Computed values

* Ta2Se3(10-1)/BaSiF6(10-10) stack: r2SCAN+rVV10 minimum atom–atom distance between film and substrate 2.50 Å, interface dipole Δ 0.397 eV
* Pt2Si(100)/LaTe(100) stack: r2SCAN+rVV10 separation work 2.09 J m-2, minimum atom–atom distance between film and substrate 2.78 Å, Φ(Pt2Si) − Φ(LaTe) 2.58 eV
* SrS(100)/YF3(010) stack: r2SCAN+rVV10 separation work 0.501 J m-2, minimum atom–atom distance between film and substrate 2.49 Å, interface dipole Δ -0.105 eV
* Ni3P(110)/SiC(110) [F-43m] stack: r2SCAN+rVV10 minimum atom–atom distance between film and substrate 1.91 Å, interface dipole Δ -0.296 eV
* amorphous Al0.6Y0.4O1.5 on GaN: r2SCAN with hybrid band edges (remark: a learned potential made the glass; this method failed a lab check: barrier for electrons) conduction-band edge of Al0.6Y0.4O1.5 above that of GaN 2.04 eV
* NiAl(110)/trigonal Si3N4(10-10) stack: r2SCAN+rVV10 (remark: this method failed a lab check: work of separation) separation work 2.39 J m-2
* CuPt-ordered Ga2AsP: r2SCAN+rVV10 rigidity modulus 53 GPa, elastic modulus (E) 130 GPa
* Zn(0001)/anatase-structured TiO2(101): r2SCAN+rVV10 interfacial distance 2.42 Å
* ZnSe(100)/BaSnO3(100) stack, coincidence cell 2: r2SCAN+rVV10 separation work 1.20 J m-2, minimum atom–atom distance between film and substrate 1.91 Å, interface dipole Δ -0.121 eV
* Ba2NF(10-14)/Si(110) stack, coincidence cell 2: r2SCAN+rVV10 separation work 1.44 J m-2, minimum atom–atom distance between film and substrate 1.70 Å, interface dipole Δ -2.88 eV
* Sn(110)/Pd7Se4(010) stack, coincidence cell 3: r2SCAN+rVV10 separation work 2.14 J m-2, minimum atom–atom distance between film and substrate 2.57 Å, Φ(Sn) − Φ(Pd7Se4) -0.572 eV
* Pd13Te3(111)/body-centered cubic W(111) stack: r2SCAN+rVV10 separation work 5.14 J m-2, minimum atom–atom distance between film and substrate 2.66 Å, Φ(Pd13Te3) − Φ(W) 0.407 eV
* Pnma LaInO3(100) on Fd-3m Ge(110): r2SCAN+rVV10 with HSE06 band edges valence-band edge of LaInO3 above that of Ge -2.76 eV, conduction-band edge of LaInO3 above that of Ge 0.916 eV
* Co-Ni compound CoNi2 (Cmcm): DFT-r2SCAN calculated E_g 0.0 eV
* Ru(0001)/Rb2PtS2(011) stack: r2SCAN+rVV10 (remark: this method failed a lab check: work of separation) separation work 0.943 J m-2
* A15 W(100)/WSi2(001) stack: r2SCAN+rVV10 separation work 5.19 J m-2, minimum atom–atom distance between film and substrate 2.42 Å, Φ(W) − Φ(WSi2) 0.483 eV